First-principles data

Compound & Space group & Case & Theory & Remark & Formation enthalpy [eV] \\
\hline
HfTa$_{5}$C$_{6}$ & P-3m1, No. 164 & neutral Hf$_{\mathrm{Ta}}$ (site 2 of 3), 48-atom cell, from the pure elements & HSE & doubtful: it includes the strain energy of another functional's geometry & -0.83 \\
Fr$_{2}$PtTe$_{2}$ & Immm, No. 71 & neutral Fr$_{\mathrm{i}}$, 35-atom cell, from the pure elements & PET-MAD-S 1.6 (machine-learned potential) & - & 0.92 \\
Fr$_{3}$LuF$_{6}$ & I4/m, No. 87 & neutral Lu$_{\mathrm{i}}$, 30-atom cell, from the pure elements & r²SCAN & doubtful: it includes the strain energy of another functional's geometry & 4.54 \\
Ti$_{5}$Te$_{8}$ & C2/m, No. 12 & neutral v$_{\mathrm{Ti}}$ (8-fold site), 26-atom cell, Te-rich & r2SCAN+SOC & doubtful: it includes the strain energy of another functional's geometry & -1.00 \\
SrMg$_{2}$Zn$_{9}$ & C2/m, No. 12 & neutral v$_{\mathrm{Zn}}$ (site 2 of 3), 36-atom cell, from the pure elements & PET-MAD-S 1.6 (machine-learned potential) & - & 0.52 \\
HfSn$_{3}$S$_{6}$Se$_{2}$ & C2/m, No. 12 & neutral v$_{\mathrm{S}}$ (next to 3 Sn), 24-atom cell, from the pure elements & HSE & doubtful: it includes the strain energy of another functional's geometry & 1.40 \\
Y8IrZn2 & P-1 & neutral Y-on-Zn antisite, 33-atom cell, from the pure elements & HSE & doubtful: it includes the strain energy of another functional's geometry & 2.07 \\
LaAuZnAs$_{2}$ & P3m1, No. 156 & neutral As$_{\mathrm{Zn}}$, 45-atom cell, from the pure elements & HSE & doubtful: it includes the strain energy of another functional's geometry & 2.15 \\
CrIr2 & P-62m & neutral Ir vacancy (13-fold site), 27-atom cell, Cr-rich & MACE-MPA-0 (machine-learned potential) & - & 2.12 \\
VPdS$_{2}$ & P-6m2, No. 187 & neutral Va$_{\mathrm{Pd}}$, 36-atom cell, from the pure elements & vdW-DF2 & doubtful: it includes the strain energy of another functional's geometry & 0.57 \\
Ta$_{6}$NbMo & Cmmm, No. 65 & neutral Nb$_{\mathrm{Mo}}$, 32-atom cell, from the pure elements & PET-OMAD-S (machine-learned potential) & - & 0.22 \\
Y$_{3}$AlO$_{6}$ & R-3, No. 148 & neutral Al$_{\mathrm{Y}}$, 40-atom cell, from the pure elements & HSE & doubtful: it includes the strain energy of another functional's geometry & 3.01 \\
Mg2Sc2Ag3Zn & P-4m2 & neutral Ag-on-Mg antisite, 32-atom cell, from the pure elements & GGA-PBEsol & - & 0.42 \\
Pt$_{12}$AgZn$_{3}$ & P4/mmm, No. 123 & neutral v$_{\mathrm{Pt}}$ (site 4 of 5), 32-atom cell, from the pure elements & MACE-MPA-0 (machine-learned potential) & - & 0.97 \\
MgIn2Se4 & Fd-3m & neutral Se interstitial, 28-atom cell, from the pure elements & r²SCAN & - & 1.56 \\
La$_{2}$Cu$_{3}$Al & P6$_{3}$/mmc, No. 194 & neutral v$_{\mathrm{Cu}}$, 36-atom cell, from the pure elements & HSE & doubtful: it includes the strain energy of another functional's geometry & 1.06 \\
SnGe$_{11}$ & R3, No. 146 & neutral Ge$_{\mathrm{Sn}}$, 48-atom cell, Sn-rich & r2SCAN+SOC & doubtful: it includes the strain energy of another functional's geometry & -0.20 \\
Zn$_{6}$S$_{2}$Se$_{3}$Te & P-4m2, No. 115 & neutral v$_{\mathrm{S}}$, 24-atom cell, from the pure elements & MS-B86bl & doubtful: it includes the strain energy of another functional's geometry & 3.16 \\
MgIr$_{2}$ & P6$_{3}$/mmc, No. 194 & neutral v$_{\mathrm{Ir}}$ (6-fold site), 36-atom cell, Ir-rich & HSE & doubtful: it includes the strain energy of another functional's geometry & 2.69 \\
SnSi$_{13}$ & Imm2, No. 44 & neutral v$_{\mathrm{Si}}$ (site 4 of 7), 28-atom cell, Si-rich & GGA-PBEsol & - & 2.17 \\
SrRhGa$_{6}$ & P4/mmm, No. 123 & neutral Rh$_{\mathrm{i}}$, 32-atom cell, from the pure elements & MACE-MPA-0 (machine-learned potential) & - & -0.67 \\
AuSnSb & P3m1, No. 156 & neutral v$_{\mathrm{Sb}}$, 27-atom cell, from the pure elements & HSE & doubtful: it includes the strain energy of another functional's geometry & 0.73 \\
Zr$_{4}$AuGa & P4/mcc, No. 124 & neutral v$_{\mathrm{Ga}}$, 24-atom cell, from the pure elements & HSE & doubtful: it includes the strain energy of another functional's geometry & 2.84 \\
Ta$_{5}$Ru$_{6}$Pt & C2/m, No. 12 & neutral v$_{\mathrm{Ru}}$ (next to 1 Pt, 5 Ru and 7 Ta), 24-atom cell, from the pure elements & r²SCAN & - & 2.16 \\
YInSe$_{3}$ & R-3, No. 148 & neutral In$_{\mathrm{i}}$, 30-atom cell, from the pure elements & HSE & doubtful: it includes the strain energy of another functional's geometry & 1.57 \\
TaIrRh & P6$_{3}$/mmc, No. 194 & neutral v$_{\mathrm{Rh}}$, 36-atom cell, from the pure elements & r²SCAN & - & 0.89 \\
Cr & Im-3m, No. 229 & neutral Cr$_{\mathrm{i}}$, 32-atom cell, from the pure elements & r2SCAN-L & doubtful: it includes the strain energy of another functional's geometry & 5.89 \\
TaW$_{3}$S$_{5}$Se$_{3}$ & Cm, No. 8 & neutral S$_{\mathrm{Se}}$ (site 1 of 3), 24-atom cell, from the pure elements & PET-OMat-S (machine-learned potential) & doubtful: it includes the strain energy of another functional's geometry & -0.42 \\
Ti$_{4}$Pt$_{4}$Ge$_{3}$Si & Cm, No. 8 & neutral v$_{\mathrm{Ti}}$ (site 1 of 4), 36-atom cell, from the pure elements & r²SCAN & - & 4.60 \\
In$_{2}$AlAs$_{2}$Sb & P1, No. 1 & neutral v$_{\mathrm{As}}$ (site 3 of 4), 24-atom cell, from the pure elements & HSE & doubtful: it includes the strain energy of another functional's geometry & 2.52 \\
Sr$_{4}$BiBr$_{5}$ & C2/m, No. 12 & neutral v$_{\mathrm{Br}}$ (site 2 of 3), 30-atom cell, from the pure elements & HSE & doubtful: it includes the strain energy of another functional's geometry & 4.29 \\
CsICl6 & R-3m & neutral Li interstitial, 32-atom cell, from the pure elements & r2SCAN+rVV10 & doubtful: the cell's symmetry or starting geometry may have kept it from a lower structure & -2.44 \\